- Pd₃Zn (No. 221): HSE06 volume 14.7 Å³ per atom
- Sr₂HfSe₄ (No. 139): MVS calculated smallest direct gap 1.183 eV
- SnSi₂ (No. 141): HSE12s calculated smallest direct gap 0.550 eV
- ordered SrMg₀.₅Zn₀.₅ (No. 123), +3.38% shear strain between [100] and [001]: HISS calculated band gap 0.00 eV